First-principles data

According to B2GP-PLYP-D3(BJ)//ωB97X-D3(BJ), the gas-phase dissociative ionization e⁻ + ZnMe2(NHMe2) → ZnMe2 + HNMe2⁺ + 2 e⁻ (remark: not checked against measurements) has an Eth (thermochemical, 0 K) of 8.57 eV. At the r2SCAN-D4//ωB97X-D3(BJ) level, the gas-phase ion-pair formation e⁻ + ZrF4(NHMe2) → ZrF3(NHMe2)⁺ + F⁻ + e⁻ (remark: not checked against measurements) shows an Eth (thermochemical, 0 K) of 9.11 eV.